Computed values

crystal & symmetry & theory & DD-r2SCANH minimum direct gap minus fundamental gap [eV] \\
\hline
NaTlB2S6 & P1 & DD-r²SCANH with spin-orbit coupling & 0.29 \\